{"formula": "Ti4Mo2CoNi", "sg": "I4/mmm", "xc": "LAK", "remark": "doubtful: it includes the strain energy of another functional's geometry", "Ti2MoNi–Ti2MoCo mixing energy (P4/mmm endmembers as reference) [meV per atom]": 48.96}